A vacancy on the Mg sublattice paired with Ti substituting for Mg in B1 magnesium monoxide (minimum-energy configuration at every charge state) was studied in DD-r2SCAN (remark: not checked against measurements), where its charge-state -1 relaxation volume, Fermi level pinned to the valence band edge equals 3.4 Å3 and its relaxation volume of the defect with charge -1, electron chemical potential at the CBM equals -7.0 Å3.
Within r²SCAN, I diffusing interstitially in cubic trinickel aluminide (Ni3Al) (Pm-3m) (I on an Al site with the Al atom pushed out at rest, highest saddle for 3D diffusion, I coordinated by 8 Ni and 4 Al, host Ni displaced from lattice sites) (remark: run without spin, though r2SCAN would give the crystal moments; rough, from a coarse k-mesh) is found to have an Ω_rel of 34.7 Å3.
Within r²SCAN, the Co interstitial in sinoite (disilicon dinitride oxide) (lowest-energy state along the hop path) (remark: a rival form or path lies close; not checked against measurements) is found to have a charge-state +1 relaxation volume, Fermi level pinned to the valence band edge of -6.8 Å3 and a relaxation volume of the defect with charge +1, electron chemical potential at the CBM of 3.8 Å3.
Within GGA-PBEsol, the Sn–vacancy pair in fcc metallic silver (lowest-energy state along the hop path) (remark: a rival form or path lies close; this method missed its lab check) is found to have an Ω_rel of -0.3 Å3.
Ge on Al's site next to Zn on Al's site in wurtzite AlN (P63mc) (in its lowest form at each charge) was studied in r²SCAN (remark: not checked against measurements), where its charge-state +1 relaxation volume, Fermi level pinned to the valence band edge equals 4.0 Å3, its relaxation volume of the defect with charge +1, electron chemical potential at the CBM equals 10.7 Å3, its linear strain dependence of the formation energy under in-plane biaxial tension on (001), defect charge +1, Fermi level pinned at the valence band edge equals -26 meV/%, its strain derivative of the defect formation energy for uniaxial stress along [100] (tensile strain positive), charge state +1, E_F at the VBM, minimum over defect orientations equals -11 meV/% and its max. dE_f/dε over orientations (uniaxial stress ∥ [100], tensile ε > 0, q = +1, E_F = E_VBM) equals -7 meV/%.
Within DD-r2SCAN, Mg on C's site next to Sn on C's site in C (Fd-3m) (in its lowest form at each charge) is found to have a charge-state +1 relaxation volume, Fermi level pinned to the valence band edge of 22.2 Å3, a relaxation volume of the defect with charge +1, electron chemical potential at the CBM of 23.1 Å3, a lowest (most negative or least positive) strain derivative of the formation energy among defect orientations, (001) biaxial tension, charge state +1, Fermi level at the valence band maximum of -1191 meV/%, a (dE_f/dε_∥)_max over orientations, (001) biaxial strain, tension positive, q = +1, E_F = E_VBM of -1144 meV/%, a strain derivative of the defect formation energy for uniaxial stress along [110] (tensile strain positive), charge state +1, E_F at the VBM, minimum over defect orientations of -770 meV/% and a max. dE_f/dε over orientations (uniaxial stress ∥ [110], tensile ε > 0, q = +1, E_F = E_VBM) of -409 meV/%.
Within DD-r2SCAN, Y substituting for La paired with Hf substituting for La in A-lanthanum(III) oxide (minimum-energy configuration at every charge state) (remark: not checked against measurements) is found to have a charge-state -1 relaxation volume, Fermi level pinned to the valence band edge of -2.6 Å3, a relaxation volume of the defect with charge -1, electron chemical potential at the CBM of -3.1 Å3, a linear strain dependence of the formation energy under in-plane biaxial tension on (001), defect charge -1, Fermi level pinned at the valence band edge of 125 meV/%, a strain derivative of the defect formation energy for uniaxial stress along [100] (tensile strain positive), charge state -1, E_F at the VBM, minimum over defect orientations of -29 meV/% and a max. dE_f/dε over orientations (uniaxial stress ∥ [100], tensile ε > 0, q = -1, E_F = E_VBM) of 51 meV/%.
Within HSE, Si substituting for In paired with Be substituting for In in zinc-blende indium monophosphide (F-43m) (minimum-energy configuration at every charge state) is found to have a relaxation volume in charge state 0 of -41.7 Å3, a lower bound over defect orientations of the formation energy change per unit tensile biaxial strain in the (001) plane, defect charge 0 of 165 meV/%, a (dE_f/dε_∥)_max over orientations, (001) biaxial strain, tension positive, q = 0 of 174 meV/%, a minimum ∂E_form/∂ε over orientations, uniaxial tension along [110] with lateral relaxation, charge state 0 of 80 meV/% and a strain derivative of the defect formation energy for uniaxial stress along [110] (tensile strain positive), charge state 0, maximum over defect orientations of 86 meV/%.